DFT results

diamond cubic elemental silicon (Fd3̄m), In_Si–Pt_Si complex, defect charge of -1 by r2SCAN (remark: such values missed their lab check; one k-point can split like atoms by about 0.3 eV; the frozen core may make Si's shifts 10 to 20% too large) → initial-state Si 2p core-level binding-energy shift relative to the perfect crystal (single atom 4.6 Å from the defect center, lower value of the 2 inequivalent sites at that distance) -0.32 eV, average initial-state Si 2p core-level shift (CLS, binding-energy scale) from pristine bulk for 2 atoms in the shell 4.6 Å from the defect center, higher in value of the shell's 2 environments -0.23 eV